We ran DFT-r2SCAN on GdB2O4(OH) in #14 and found that its magnetization M is 0.00 μB/atom. When ZrTaBe4 in #191 is calculated with DFT-r2SCAN, the magnetization M is 0.00 μB/atom. When CaGeN2 in #61 is calculated with DFT-HSE06, the magnetization M is 0.00 μB/atom. We ran DFT-r2SCAN on Sc4ZrNi2Bi in #140 (remark: the magnetic order is undecided) and found that its magnetization M is 0.04 μB/atom. We ran r2SCAN+rVV10 on CsPrMnTe3 in #63 (remark: 4f moments left out) and found that its magnetization M is 0.00 μB/atom. We ran DFT-r2SCAN on Li3Pd2Ga in #141 and found that its magnetization M is 0.00 μB/atom. When Co2MnGa in #123 is calculated with DFT-r2SCAN, the magnetization M is 0.00 μB/atom. As measured, Co2MnGa (cubic Heusler, Fm-3m) has a saturation moment per atom of 1.01 μB. We ran DFT-r2SCAN on CaSiO3 in #14 and found that its magnetization M is 0.00 μB/atom. We ran r2SCAN+rVV10 on SrSc4Si5O17 in #11 and found that its magnetization M is 0.00 μB/atom. When BaCoSi2 in #59 is calculated with DFT-r2SCAN, the magnetization M is 0.00 μB/atom. We ran DFT-r2SCAN on Y16Rh15Sn in #225 and found that its magnetization M is 0.00 μB/atom. We ran DFT (LDA) on HfTa3C4 in #221 and found that its magnetization M is 0.00 μB/atom. When BaSnTeO6 in #149 is calculated with DFT-HSE06, the magnetization M is 0.00 μB/atom. We ran DFT-r2SCAN on Y10Pb3Sn3 in #189 (remark: the magnetic order is undecided) and found that its magnetization M is 0.06 μB/atom. When Nd2NI3 in #12 is calculated with HSE06+D3 (remark: 4f moments left out), the magnetization M is 0.00 μB/atom. We ran r2SCAN+U on BaCa3Ti4O12 in #123 and found that its magnetization M is 0.00 μB/atom. When LaAg5Cd7 in #44 is calculated with DFT-r2SCAN, the magnetization M is 0.00 μB/atom. When BaRh6Si4 in P-6m2 is calculated with DFT-r2SCAN, the magnetization M is 0.00 μB/atom. We ran DFT-r2SCAN on TaRh5Ga4 in #166 (remark: the magnetic order is undecided) and found that its magnetization M is 0.07 μB/atom. When La3BiS6 in #11 is calculated with DFT-r2SCAN, the magnetization M is 0.00 μB/atom. When CsAu4Bi12 in #204 is calculated with r2SCAN+rVV10, the magnetization M is 0.00 μB/atom. We ran r2SCAN+rVV10 on Hf6IrMo11O48 in #8 (remark: the magnetic order is undecided) and found that its magnetization M is 0.02 μB/atom. When Ra4In6O13 in Iba2 is calculated with DFT-HSE06, the magnetization M is 0.00 μB/atom. When La2CuSb4 in #115 is calculated with DFT-r2SCAN, the magnetization M is 0.00 μB/atom.